formula & space group & case & functional & remark & result \\
\hline
a-In–Ga–Zn–O with cation ratio In:Ga:Zn = 2:1:2 & - & O atom (bonded to 2 In, 1 Ga and 1 Zn; 2.60 Å from the defect) at an O vacancy (charge 0; the missing O was bonded to 1 In, 1 Ga and 2 Zn; nearest metals Zn at 1.6 Å, Ga at 1.8 Å, Zn at 1.8 Å, In at 2.9 Å and Zn at 3.4 Å) & DFT (r2SCAN) & such values missed their lab check; a learned potential made the glass & ¹⁷O NMR quadrupolar coupling parameter C_Q 1.70 MHz; η (EFG) 0.76 \\
β-Si3N4(0001) with 6.0 NH2 and 6.0 NH per nm² & - & band of the symmetric N-H stretch of NH2 bonded to Hf and Si (one mode per cell) at the reacting site after the step N-H* + Hf(NMe2)4 → N-Hf(NMe2)3* + HNMe2, 1.5 nm² cell & DFT (PBEsol) & not checked against measurements; the product may have lower forms; rough, from few k-points & infrared band strength per cell, summed over the two in-plane axes 24 km/mol \\
nitrided SiO$_2$/4H-SiC (polar faces) & - & Si dangling bond (backed by three C) (charge 0; spin moment 1 μB; 0.7 Å into the 4H-SiC from the interface at the Si face (0001) of 4H-SiC; nearest its centre are Si at 0.0 Å, C at 1.9 Å and C at 1.9 Å) in a stack & PBEsol on HSE06 geometries & atoms' shifts narrowly missed their lab check; one small model of the interface & defect-induced initial-state N 1s core-level shift for one atom 3.3 Å from the defect center 0.03 eV; defect-induced O 1s core-level binding energy shift (initial-state approximation, mean of 2 atoms at 3.5 Å from the defect centre) 0.00 eV; defect-induced initial-state C 1s core-level shift for one atom 3.6 Å from the defect center 0.01 eV \\
N-for-O substitution in amorphous In-Zn oxide with 1 In to every 1 Zn & - & at an O site originally bonded to Zn at 1.93 Å, Zn at 1.95 Å, In at 2.05 Å, Zn at 2.18 Å & HSE06 (relaxed in HSE06) & a learned potential made the glass; not checked against measurements, and a related check on crystals missed; the RPA puts such levels lower in energy; one site in one model & charge-state transition level (1+/1-) under the CBM 0.44 eV \\
a-InGaZnO$_4$ model prepared by cooling at 270 K/ps & - & In atom (bonded to 6 O; to 5 O without the defect; 3.84 Å from the defect) at an O vacancy holding two H (charge 0; as two H on metals; the missing O was bonded to 2 In and 1 Ga; nearest metals Ga at 1.8 Å, In at 2.3 Å, Zn at 2.8 Å, In at 2.9 Å and Zn at 3.5 Å) & DFT (r2SCAN) & not checked against measurements; a learned potential made the glass; includes a lasting rearrangement of the glass; with the core hole its sign may differ & In 1s binding energy shift without final-state effects, relative to the In average in the defect-free film 0.23 eV; change in the atom's initial-state In 1s binding energy on introducing the defect -0.04 eV \\
O_i near the interfaces of the HfO$_2$/SiO$_2$/Si(110) stack & - & 0.7 Å into the amorphous SiO2 from interface 3, the second interface of SiO2 with HfO2, bonded to 1 Hf + 1 O at charge 0, bonded to 3 Hf at charge -2, Fermi level at the VBM of Si, against O2 molecules & DFT (r2SCAN) & one site in one model; the defect moves or rebonds away from this site; its depth differs with its charge; not checked against measurements & defect formation energy in charge state -2 -1.52 eV \\
pristine rhodium (111) substrate & - & C atom (bonded to 3 H and Al) of intact adsorbed AlMe2Cl, coverage 1.01 per nm² & RPBE ΔSCF on r2SCAN+rVV10 geometries & its lab check passed, but had no case like this; partly dissociated, with a bond stretched by over 18%; at best metastable, as a reacted form is lower & C 1s core-level binding energy (CLBE, Fermi-level reference, aligned to one measured peak) 283.09 eV \\
a random zinc-blende CdTe0.833Se0.167 alloy & - & - & DFT (r2SCAN) & - & a$_0$ 6.485 Å; average cadmium-selenium bond length 2.687 Å; average cadmium-tellurium bond length 2.834 Å \\
gaseous TiCpBr⁺ & - & doublet, cation of: bromo(cyclopentadienyl)titanium & ωB97X-D3(BJ) & - & stockholder (Hirshfeld) charge on Ti 0.71 e; cyclopentadienyl Hirshfeld charge q(Cp) 0.36 e; stockholder (Hirshfeld) charge on Br -0.07 e; Hirshfeld N$_α$ − N$_β$ for the Ti atom 0.98; Hirshfeld spin population of the cyclopentadienyl (Cp) group 0.04; Hirshfeld N$_α$ − N$_β$ for the Br atom -0.01 \\
α-quartz SiO$_2$ & - & Cu on the Si site (CuSi), net spin 3 μB at charge 0 and 2 μB at charge -1 & hybrid DFT (HSE06) & such values missed their lab check & emission FWHM at 0 K for electron capture in charge state 0 0.56 eV; free-to-bound emission linewidth at 0 K (hole capture in charge state -1) 0.54 eV \\
gaseous SnMe3Cl & - & name: chlorotrimethyltin & r2SCAN-D4//ωB97X-D3(BJ) & not checked against measurements & first vertical ionization energy 9.45 eV; AIE 8.87 eV; adiabatic electron affinity (AEA) 0.28 eV; vertical detachment energy (VDE) of the anion 1.88 eV \\
F-43m GaAs containing 6.9×10²⁰ cm⁻³ of Zn_Ga defects (3.12% of Ga sites) & - & periodic array of neutral dopants, at the undoped r2SCAN lattice, no spin-orbit coupling & LAK on r2SCAN geometries & not checked against measurements & Fermi level position below the VBM in a rigid-band model of the undoped host with the same number of holes 0.222 eV; density of states at the Fermi energy for a rigid-band model of the pristine host with equal hole density 4.9e+21 per eV per cm³ \\
gas-phase reaction SbH2(NH2) → SbH + NH3 & - & - & CCSD(T)//PBE0-D3(BJ) & not checked against measurements & ΔH(298 K) of reaction 62.5 kJ/mol \\
bare Ru(0001) & - & tricarbonyl(2,3-dimethylbutadiene)ruthenium adsorbed on a full inhibitor layer of butylphosphonic acid (bound by BuPO3H2 → PC4H10O3* + ½ H2; 5.7 per nm²), less one molecule per cell,, 1.57 nm² cell, gas at 10 Pa & transition-state theory on rev-vdW-DF2//r2SCAN+rVV10 & not checked against measurements; the reference layer relaxed to a lower form; with estimated vibrations & log10 of the equilibrium fractional coverage by the intact molecule at 250 °C, ignoring reactions -11.9 \\
a-In–Ga–Zn–O with cation ratio In:Ga:Zn = 1:3:2 & - & O atom (bonded to 2 In and 2 Zn; 2.83 Å from the defect) at an O vacancy holding one H (charge +1; as H on metal; the missing O was bonded to 1 In, 1 Ga and 1 Zn; nearest metals Zn at 1.8 Å, In at 2.2 Å, Ga at 2.7 Å, Zn at 3.3 Å and Zn at 3.7 Å) & LAK on r2SCAN geometries & such values missed their lab check; a learned potential made the glass & ¹⁷O NMR quadrupolar coupling parameter C_Q 2.98 MHz \\
B20 PtAl & - & - & DFT (r2SCAN) & not checked against measurements & G/A (ballistic) across (001) 0.203 ×10¹⁵ S/m²; G/A (ballistic) across (110) 0.198 ×10¹⁵ S/m²; G/A (ballistic) across (111) 0.203 ×10¹⁵ S/m²; mean ballistic G/A, averaged over all planes 0.201 ×10¹⁵ S/m² \\
one Cl atom on free-standing pristine monolayer h-BN & - & - & r2SCAN+rVV10 & barely checked against measurements & BE at the most stable site (vs. gas-phase atom, positive if bound) 0.64 eV; energy relative to ½ Cl2 (at its deepest site) 0.65 eV \\
clean Si(100)-p(2×2) surface with asymmetric dimers & - & C atom (in C2H6N; bonded to 3 H and N; 2.1 Å above the adsorbate-free surface's top heavy atom) of reacted Sn(NMe2)4 (split into C6H18N3Sn (on Si) and C2H6N (on Si)), coverage 0.85 per nm² & r2SCAN ΔSCF on r2SCAN+rVV10 geometries & its lab check passed, but had no case like this; other products may be lower & C 1s core-electron binding energy (CEBE) from the adsorbate-free substrate's vacuum level on a scale anchored to one measured line 291.02 eV \\
180° DW on (31$\bar{4}$0) in wurtzite-type GaN & - & an IDB* with a kink every 3½ cells, whose step moves those kinks, at +3% biaxial strain across the polar axis & r2SCAN+rVV10 & not checked against measurements; small changes of the gap are unreliable & calculated band-gap energy (of a single domain, on the supercell's k-mesh) 2.0 eV; calculated band-gap energy (with the walls, on the supercell's k-mesh) 1.9 eV; ΔE$_{VBM}$ relative to a single domain 0.04 eV; E$_c$ − E$_c$(single domain) 0.01 eV \\
Ir3Ge7-type Mo$_3$Sb$_7$ & - & r2SCAN structure & r2SCAN + spin-orbit coupling + Boltzmann transport with a constant mean free path & the same calculation in r2SCAN missed its lab check & ordinary Hall effect (OHE) coefficient at 295 K (weak field, negative for electrons) 0.720 ×10⁻¹⁰ m³/C \\
unstrained Si$_{0.75}$Ge$_{0.25}$(001) with an overlayer of SiO$_2$ & - & O atom (bonded to 2 Si at 1.62 Å with an angle of 142°; 5.5 Å into the amorphous SiO2 from the interface) in a stack & PBEsol ΔSCF on HSE06 geometries & atoms' shifts narrowly missed their lab check; one small model of the interface; the alloy is an ordered stand-in & O 1s core-electron binding energy shift (ΔCEBE), with the a-SiO$_2$ interior average set to zero 0.08 eV; O 1s binding-energy shift in the initial-state approximation, referenced to the mean line inside the amorphous SiO$_2$ layer 0.16 eV; O 1s final-state shift vs. the mean BE inside the a-SiO$_2$ layer -0.08 eV \\
diamond-cubic Ge & Fd-3m & B on Ge's site, charge -1 & r2SCAN + T-matrix & not checked against measurements & phonon-scattering resonance frequency f$_{res}$ 3.8 THz \\
gaseous Zr(NMe2)2 & - & name: bis(dimethylamido)zirconium & ωB97X-D3(BJ) & a ground state's spin is unsure & zero-point energy 4.443 eV \\
HF on the Si-terminated (110) surface of Mo$_3$Si & - & - & rev-vdW-DF2 & this method missed its lab check & adsorption energy (negative values indicate binding) -0.25 eV \\